* amorphous gallium-zinc oxide (1:5 Ga:Zn), O atom (bonded to 3 Zn; 2.77 Å from the defect) at interstitial H (charge -1; as a hydroxyl; nearest metals Zn at 2.5 Å, Zn at 2.5 Å, Zn at 3.3 Å, Zn at 3.4 Å and Zn at 3.6 Å): HSE06 on r²SCAN geometries (remark: such values missed their lab check; a learned potential made the glass; it may ionize in a larger cell; metals trap two of the electrons, and in HSE06 such forms are almost never as stable as charge +1) quadrupole coupling C_Q of ¹⁷O 4.23 MHz
* amorphous multicomponent oxide with In, Ga and Zn cations in a mole ratio of 2:1:3, O atom (bonded to 2 In, 1 Ga and 1 Zn; 2.78 Å from the defect) at an O vacancy holding one H (charge +1; as H on metal; the missing O was bonded to 1 In, 1 Ga and 1 Zn; nearest metals Zn at 1.9 Å, In at 2.2 Å, In at 3.0 Å, Zn at 3.1 Å and Zn at 3.1 Å): LAK on r²SCAN geometries (remark: such values missed their lab check; a learned potential made the glass; includes a lasting rearrangement of the glass; the sign means little, as η is near 1) quadrupole coupling C_Q of ¹⁷O -1.71 MHz
* amorphous multicomponent oxide with In, Ga and Zn cations in a mole ratio of 1:1:4, O atom (bonded to 1 In, 1 Ga and 2 Zn; 3.91 Å from the defect) at an O vacancy holding one H (charge +1; as H on metal; the missing O was bonded to 2 In and 2 Zn; nearest metals In at 1.9 Å, Zn at 2.0 Å, Zn at 2.2 Å, In at 3.0 Å and Ga at 3.0 Å): r2SCAN meta-GGA (remark: such values missed their lab check; a learned potential made the glass) quadrupole coupling C_Q of ¹⁷O 3.12 MHz, field-gradient asymmetry η 0.63
* amorphous multicomponent oxide with In, Ga and Zn cations in a mole ratio of 2:3:1, O atom (bonded to 2 In and 2 Ga; 3.59 Å from the defect) at interstitial H (charge -1; as a hydroxyl; nearest metals Ga at 2.4 Å, Zn at 2.6 Å, In at 2.8 Å, Ga at 3.0 Å and Ga at 3.1 Å): LAK on r²SCAN geometries (remark: such values missed their lab check; a learned potential made the glass; metals trap two of the electrons, and in HSE06 such forms are almost never as stable as charge +1; includes a lasting rearrangement of the glass) quadrupole coupling C_Q of ¹⁷O 3.45 MHz
* amorphous InGaZnO4 (cooled at 270 K/ps), O atom (bonded to 1 In, 1 Ga and 1 Zn; 3.92 Å from the defect) at an O vacancy with one H 4.0 Å away (charge -1; as H on metal; the missing O was bonded to 2 In and 1 Ga; the metals nearest to the vacant site are Zn at 1.7 Å, In at 2.0 Å, In at 2.5 Å, Zn at 3.0 Å and Ga at 3.5 Å): r2SCAN meta-GGA (remark: such values missed their lab check; a learned potential made the glass; it may ionize in a larger cell; metals trap two of the electrons, and in HSE06 such forms are almost never as stable as charge +1) quadrupole coupling C_Q of ¹⁷O 4.20 MHz, field-gradient asymmetry η 0.37
* amorphous multicomponent oxide with In, Ga and Zn cations in a mole ratio of 10:1:1, O atom (bonded to 4 In; 3.42 Å from the defect) at an O vacancy (charge +2; the missing O was bonded to 2 In and 1 Zn; nearest metals Zn at 2.2 Å, In at 2.3 Å, In at 2.9 Å, Ga at 3.0 Å and In at 3.6 Å): r2SCAN meta-GGA (remark: such values missed their lab check; a learned potential made the glass) quadrupole coupling C_Q of ¹⁷O -3.92 MHz, field-gradient asymmetry η 0.35
* amorphous multicomponent oxide with In, Ga and Zn cations in a mole ratio of 1:4:1, O atom (bonded to 1 In and 2 Ga at 1.93 to 2.14 Å), pristine structure from quench run 5: LAK on r²SCAN geometries (remark: such values missed their lab check; a learned potential made the glass) quadrupole coupling C_Q of ¹⁷O 5.47 MHz
* amorphous In-Zn oxide (In:Zn = 1:5), O atom (bonded to 1 In and 3 Zn; 3.03 Å from the defect) at interstitial H (charge -1; as H on metal; nearest metals Zn at 1.7 Å, Zn at 1.7 Å, Zn at 2.6 Å, In at 2.6 Å and In at 3.3 Å): HSE06 on r²SCAN geometries (remark: such values missed their lab check; a learned potential made the glass; usually not the lowest form at this charge) quadrupole coupling C_Q of ¹⁷O 1.74 MHz
* amorphous indium-gallium oxide (1:2 In:Ga), O atom (bonded to 1 In and 2 Ga at 1.97 to 2.11 Å), pristine structure from quench run 3: LAK on r²SCAN geometries (remark: such values missed their lab check; a learned potential made the glass) quadrupole coupling C_Q of ¹⁷O 3.58 MHz
* amorphous gallium-zinc oxide (1:1 Ga:Zn), O atom (of a hydroxyl; neighbours Ga at 1.86 Å (which has 4 O), Zn at 2.02 Å (4 O); H at 0.986 Å; 0.99 Å from the defect) at interstitial H (charge +1; as a hydroxyl; nearest metals Ga at 2.3 Å, Ga at 2.3 Å, Zn at 2.4 Å, Ga at 2.7 Å and Zn at 3.0 Å): r2SCAN meta-GGA (remark: such values missed their lab check; a learned potential made the glass; includes a lasting rearrangement of the glass; the sign means little, as η is near 1) quadrupole coupling C_Q of ¹⁷O 6.04 MHz, field-gradient asymmetry η 0.82
* amorphous gallium-zinc oxide (1:2 Ga:Zn), O atom (bonded to 2 Ga and 2 Zn; 3.76 Å from the defect) at interstitial H (charge +1; as a hydroxyl; nearest metals Ga at 2.4 Å, Zn at 2.5 Å, Zn at 2.6 Å, Zn at 2.8 Å and Ga at 2.9 Å): HSE06 on r²SCAN geometries (remark: such values missed their lab check; a learned potential made the glass; includes a lasting rearrangement of the glass) quadrupole coupling C_Q of ¹⁷O -3.64 MHz
* amorphous Ga-Zn oxide (Ga:Zn = 2:1), O atom (bonded to 1 Ga and 3 Zn at 1.83 to 2.04 Å), defect-free, quenched sample 6: LAK on r²SCAN geometries (remark: such values missed their lab check; a learned potential made the glass) quadrupole coupling C_Q of ¹⁷O -2.53 MHz
* amorphous multicomponent oxide with In, Ga and Zn cations in a mole ratio of 1:1:2, O atom (bonded to 1 In, 1 Ga and 2 Zn; 2.64 Å from the defect) at an O vacancy holding one H (charge -1; as H on metal; the missing O was bonded to 2 In and 2 Zn; nearest metals Zn at 1.7 Å, Zn at 2.0 Å, In at 2.1 Å, In at 2.1 Å and In at 3.1 Å): HSE06 on r²SCAN geometries (remark: such values missed their lab check; a learned potential made the glass; it may ionize in a larger cell; metals trap two of the electrons, and in HSE06 such forms are almost never as stable as charge +1) quadrupole coupling C_Q of ¹⁷O -3.95 MHz
* amorphous indium-gallium oxide (1:1 In:Ga), O atom (bonded to 1 In and 3 Ga; to 1 In and 2 Ga without the defect; 3.08 Å from the defect) at interstitial H (charge -1; as a hydroxyl; nearest metals Ga at 2.4 Å, In at 2.5 Å, In at 2.6 Å, Ga at 3.1 Å and In at 3.2 Å): HSE06 on r²SCAN geometries (remark: such values missed their lab check; a learned potential made the glass; metals trap two of the electrons, and in HSE06 such forms are almost never as stable as charge +1; includes a lasting rearrangement of the glass) quadrupole coupling C_Q of ¹⁷O 1.68 MHz
* amorphous indium-zinc oxide (2:1 In:Zn), O atom (bonded to 4 In at 2.07 to 2.52 Å), pristine structure from quench run 5: r²SCAN with semicore states (remark: such values missed their lab check; a learned potential made the glass; the sign means little, as η is near 1) quadrupole coupling C_Q of ¹⁷O -3.58 MHz
* amorphous multicomponent oxide with In, Ga and Zn cations in a mole ratio of 4:1:1, O atom (bonded to 2 In and 1 Ga; 3.13 Å from the defect) at an O vacancy holding one H (charge -1; as H on metal; the missing O was bonded to 4 In; nearest metals In at 1.8 Å, In at 2.1 Å, In at 2.5 Å, In at 2.5 Å and Ga at 3.4 Å): LAK on r²SCAN geometries (remark: such values missed their lab check; a learned potential made the glass; it may ionize in a larger cell; metals trap two of the electrons, and in HSE06 such forms are almost never as stable as charge +1) quadrupole coupling C_Q of ¹⁷O 4.58 MHz
* amorphous multicomponent oxide with In, Ga and Zn cations in a mole ratio of 1:2:1, O atom (bonded to 3 Ga and 1 Zn; 2.91 Å from the defect) at an O vacancy with one H 3.9 Å away (charge -1; as H on metal; the missing O was bonded to 1 In and 2 Ga; the metals nearest to the vacant site are In at 1.4 Å, Ga at 1.7 Å, Zn at 2.2 Å, Ga at 2.8 Å and Zn at 3.6 Å): HSE06 on r²SCAN geometries (remark: such values missed their lab check; a learned potential made the glass; metals trap two of the electrons, and in HSE06 such forms are almost never as stable as charge +1) quadrupole coupling C_Q of ¹⁷O 2.50 MHz
* amorphous indium-gallium oxide (3:1 In:Ga), O atom (bonded to 3 In and 1 Ga; 3.91 Å from the defect) at an O vacancy holding two H (charge 0; as two H on metals; the missing O was bonded to 2 In and 2 Ga; nearest metals Ga at 1.8 Å, In at 2.3 Å, Ga at 2.5 Å, In at 2.6 Å and Ga at 3.5 Å): HSE06 on r²SCAN geometries (remark: such values missed their lab check; a learned potential made the glass) quadrupole coupling C_Q of ¹⁷O 4.23 MHz
* amorphous indium-gallium oxide (1:5 In:Ga), O atom (bonded to 2 In and 2 Ga; 2.96 Å from the defect) at interstitial H (charge +1; as a hydroxyl; nearest metals Ga at 2.3 Å, In at 2.6 Å, Ga at 2.7 Å, In at 2.9 Å and In at 2.9 Å): LAK on r²SCAN geometries (remark: such values missed their lab check; a learned potential made the glass) quadrupole coupling C_Q of ¹⁷O -4.22 MHz
* amorphous-phase Ga2O3, O atom (bonded to 3 Ga; 3.68 Å from the defect) at interstitial H (charge +1; as a hydroxyl; nearest metals Ga at 2.5 Å, Ga at 2.5 Å, Ga at 2.7 Å, Ga at 2.9 Å and Ga at 3.1 Å): HSE06 on r²SCAN geometries (remark: such values missed their lab check; a learned potential made the glass) quadrupole coupling C_Q of ¹⁷O 4.86 MHz
* amorphous In-Ga oxide (In:Ga = 2:1), O atom (bonded to 3 In and 1 Ga; 2.97 Å from the defect) at an O vacancy (charge +2; the missing O was bonded to 2 In and 1 Ga; nearest metals In at 2.2 Å, In at 2.2 Å, Ga at 2.9 Å, In at 3.1 Å and Ga at 3.2 Å): LAK on r²SCAN geometries (remark: such values missed their lab check; a learned potential made the glass) quadrupole coupling C_Q of ¹⁷O -1.06 MHz
* amorphous multicomponent oxide with In, Ga and Zn cations in a mole ratio of 3:1:1, O atom (bonded to 4 In; 3.02 Å from the defect) at an O vacancy (charge +2; the missing O was bonded to 1 In, 1 Ga and 1 Zn; nearest metals In at 2.1 Å, Ga at 2.1 Å, Zn at 2.4 Å, In at 3.2 Å and Ga at 3.3 Å): HSE06 on r²SCAN geometries (remark: such values missed their lab check; a learned potential made the glass) quadrupole coupling C_Q of ¹⁷O 3.46 MHz
* amorphous multicomponent oxide with In, Ga and Zn cations in a mole ratio of 5:1:6, O atom (bonded to 2 In and 1 Zn; to 3 In and 1 Zn without the defect; 2.53 Å from the defect) at an O vacancy holding one H (charge -1; as H on metal; the missing O was bonded to 3 In and 1 Zn; nearest metals Zn at 1.7 Å, In at 1.9 Å, In at 2.7 Å, Zn at 3.1 Å and In at 3.2 Å): HSE06 on r²SCAN geometries (remark: such values missed their lab check; a learned potential made the glass; metals trap two of the electrons, and in HSE06 such forms are almost never as stable as charge +1) quadrupole coupling C_Q of ¹⁷O -3.29 MHz
* amorphous indium-zinc oxide (5:1 In:Zn), O atom (bonded to 4 In at 2.12 to 2.30 Å), pristine structure from quench run 7: r²SCAN with semicore states (remark: such values missed their lab check; a learned potential made the glass) quadrupole coupling C_Q of ¹⁷O -2.26 MHz
* amorphous In-Ga-Zn oxide (In:Ga:Zn = 4:2:3), O atom (bonded to 1 In and 3 Zn; 2.98 Å from the defect) at interstitial H (charge -1; as H on metal; nearest metals Zn at 1.6 Å, In at 2.0 Å, Zn at 2.7 Å, Zn at 2.8 Å and Zn at 3.1 Å): r2SCAN meta-GGA (remark: such values missed their lab check; a learned potential made the glass; usually not the lowest form at this charge; includes a lasting rearrangement of the glass) quadrupole coupling C_Q of ¹⁷O -2.23 MHz, field-gradient asymmetry η 0.82
* amorphous-phase In2O3, O atom (bonded to 3 In; 3.02 Å from the defect) at interstitial H (charge -1; as a hydroxyl; nearest metals In at 2.3 Å, In at 2.7 Å, In at 2.7 Å, In at 2.8 Å and In at 3.1 Å): r2SCAN meta-GGA (remark: such values missed their lab check; a learned potential made the glass; it may ionize in a larger cell; metals trap two of the electrons, and in HSE06 such forms are almost never as stable as charge +1; includes a lasting rearrangement of the glass) quadrupole coupling C_Q of ¹⁷O 4.83 MHz, field-gradient asymmetry η 0.65
* amorphous In-Ga-Zn oxide (In:Ga:Zn = 1:3:6), O atom (bonded to 2 Ga and 1 Zn; 3.37 Å from the defect) at interstitial H (charge -1; as a hydroxyl; nearest metals Zn at 2.5 Å, Ga at 2.5 Å, Zn at 2.5 Å, Ga at 2.7 Å and Zn at 3.0 Å): LAK on r²SCAN geometries (remark: such values missed their lab check; a learned potential made the glass; metals trap two of the electrons, and in HSE06 such forms are almost never as stable as charge +1; includes a lasting rearrangement of the glass) quadrupole coupling C_Q of ¹⁷O 5.14 MHz
* amorphous indium-zinc oxide (1:2 In:Zn), O atom (bonded to 4 Zn; 3.95 Å from the defect) at interstitial H (charge -1; as a hydroxyl; nearest metals Zn at 2.5 Å, Zn at 2.5 Å, In at 2.7 Å, In at 2.9 Å and Zn at 3.0 Å): HSE06 on r²SCAN geometries (remark: such values missed their lab check; a learned potential made the glass; it may ionize in a larger cell; metals trap two of the electrons, and in HSE06 such forms are almost never as stable as charge +1; includes a lasting rearrangement of the glass) quadrupole coupling C_Q of ¹⁷O 1.54 MHz
* amorphous multicomponent oxide with In, Ga and Zn cations in a mole ratio of 2:1:2, O atom (bonded to 2 In, 1 Ga and 1 Zn at 1.97 to 2.40 Å), pristine structure from quench run 5: LAK on r²SCAN geometries (remark: such values missed their lab check; a learned potential made the glass) quadrupole coupling C_Q of ¹⁷O 2.29 MHz
* amorphous gallium-zinc oxide (5:1 Ga:Zn), O atom (bonded to 2 Ga and 1 Zn; 3.68 Å from the defect) at interstitial H (charge +1; as a hydroxyl; nearest metals Ga at 2.3 Å, Zn at 2.4 Å, Zn at 2.8 Å, Ga at 3.0 Å and Ga at 3.3 Å): LAK on r²SCAN geometries (remark: such values missed their lab check; a learned potential made the glass) quadrupole coupling C_Q of ¹⁷O 4.27 MHz
* amorphous multicomponent oxide with In, Ga and Zn cations in a mole ratio of 1:3:2, O atom (bonded to 1 In, 1 Ga and 1 Zn; 3.08 Å from the defect) at an O vacancy (charge +2; the missing O was bonded to 2 In and 1 Ga; nearest metals In at 2.2 Å, Ga at 2.8 Å, In at 3.0 Å, Zn at 3.2 Å and Ga at 3.3 Å): LAK on r²SCAN geometries (remark: such values missed their lab check; a learned potential made the glass) quadrupole coupling C_Q of ¹⁷O 3.05 MHz